Ti$_{2}$HfBa$_{3}$O$_{9}$ (#35), neutral interstitial copper, 30-atom supercell, referenced to the pure elements by DFT-r2SCAN (remark: doubtful: it includes the strain energy of another functional's geometry) → E$_{form}$ 5.26 eV
CdZn3O4 (P3m1), neutral O vacancy (site 3 of 4), 32-atom cell, from the pure elements by DFT-PBEsol → E$_{form}$ 1.88 eV
SnGa$_{2}$Ag$_{9}$ (#147), neutral interstitial oxygen, 36-atom supercell, referenced to the pure elements by DFT-PBEsol → E$_{form}$ -0.77 eV
SnGe3 (P1), neutral Sn vacancy (next to 1 Ge and 3 Sn), 24-atom cell, Sn-rich by LAK (remark: doubtful: it includes the strain energy of another functional's geometry) → E$_{form}$ 0.43 eV
ZnHg$_{2}$Te$_{3}$ (#5), neutral interstitial oxygen, 24-atom supercell, referenced to the pure elements by MACE-MPA-0 (machine-learned potential) → E$_{form}$ -1.03 eV
boron subarsenide (B$_{6}$As), neutral interstitial oxygen, As-rich case, periodic cell with 56 atoms by revPBE (remark: doubtful: it includes the strain energy of another functional's geometry) → E$_{form}$ -0.63 eV
WMo3S8 (Pmm2), neutral W-on-Mo antisite (site 1 of 3), 24-atom cell, from the pure elements by PET-OMat-S (machine-learned potential) (remark: doubtful: it includes the strain energy of another functional's geometry) → E$_{form}$ 0.21 eV
CdZnTe$_{2}$ (#122), neutral tellurium interstitial, 32-atom supercell, referenced to the pure elements by MACE-MPA-0 (machine-learned potential) → E$_{form}$ 2.00 eV